FeNaO₈Tc₂ (C2/m) by r2SCAN+U -> Tc–O nearest-neighbor distance 1.71 angstrom, Fe–O nearest-neighbor distance 2.04 angstrom, Na–O nearest-neighbor distance 2.42 angstrom
In3Ga2Sn4 (C2/c) by r2SCAN -> Ga–Sn nearest-neighbor distance 2.76 angstrom, In–Ga nearest-neighbor distance 2.84 angstrom, In–Sn nearest-neighbor distance 3.01 angstrom
AcO₆Se₂Tl (R3̄) by r2SCAN -> Se–O nearest-neighbor distance 1.70 angstrom, Ac–O nearest-neighbor distance 2.51 angstrom, Tl–O nearest-neighbor distance 2.94 angstrom
Br₆CsInNa₂ (R3) by r2SCAN+rVV10 -> In–Br nearest-neighbor distance 2.71 angstrom, Na–Br nearest-neighbor distance 2.89 angstrom, Cs–Br nearest-neighbor distance 3.43 angstrom
Br₄CsNp (Cmcm) by r2SCAN+rVV10 -> Np–Br nearest-neighbor distance 2.78 angstrom, Cs–Br nearest-neighbor distance 3.67 angstrom
Ac2HfN2Se2 (I4/mmm) by r2SCAN -> Hf–N nearest-neighbor distance 2.18 angstrom, Hf–Se nearest-neighbor distance 2.77 angstrom, Ac–N nearest-neighbor distance 2.84 angstrom
AgBi₂Pd₂ (Immm) by r2SCAN -> Pd–Ag nearest-neighbor distance 2.71 angstrom, Pd–Bi nearest-neighbor distance 2.96 angstrom
C12S2Cl10 (C2/c) by r2SCAN+rVV10 -> d_NN(C–C) 1.40 angstrom, C–Cl nearest-neighbor distance 1.71 angstrom, C–S nearest-neighbor distance 1.77 angstrom
LaMoN₃ (P4mm) by r2SCAN -> Mo–N nearest-neighbor distance 1.76 angstrom, La–N nearest-neighbor distance 2.50 angstrom
Al₇Au₂Ba₃ (R3̄m) by r2SCAN -> Au–Al nearest-neighbor distance 2.66 angstrom, d_NN(Al–Al) 2.91 angstrom, Ba–Au nearest-neighbor distance 3.45 angstrom, Ba–Al nearest-neighbor distance 3.50 angstrom
Br₄F₂Tl₂V (I4/mmm) by r2SCAN+U+rVV10 -> V–F nearest-neighbor distance 1.76 angstrom, V–Br nearest-neighbor distance 2.53 angstrom, Tl–Br nearest-neighbor distance 3.38 angstrom
caesium copper trichloride (P6₁22) by r2SCAN+U+rVV10 -> Cu–Cl nearest-neighbor distance 2.29 angstrom, Cs–Cl nearest-neighbor distance 3.57 angstrom